Calculated properties

crystal  space group  case  method  remark  result
Sr-Ca-Mg-Ga compound SrCa2Mg2Ga2  R-3m, #166  -  DFT-r2SCAN  -  heat of formation -0.31 eV atom⁻¹
Ni2B  I4/mcm  Sc substituting for Ni, 1 in 16  DFT-r2SCAN  -  substitution energy -0.13 eV
CdAlBiTe  R3m  -  DFT-r2SCAN  -  atomic volume 33.5 Å³ per atom
Ba-Ca-Mg compound Ba3CaMg  Cmcm, #63  point defect V_Mg×, 30 atoms per supercell, pure elements as reference  DFT-HSE06  doubtful: it includes the strain energy of another functional's geometry  formation energy E_f 0.86 eV